Computed values

Crystal  System  Method  Remark  E$_{seg}$ relative to a substitutional site in bulk Al$_{3}$Sc (negative if bound) [eV]
Ag_Al at the Σ5 (310)[001] STGB in L1₂ Al$_{3}$Sc  substituting for Al 0.4 Å from the boundary plane, one solute atom per 1.06 nm²  r2SCAN  not checked against measurements  -0.24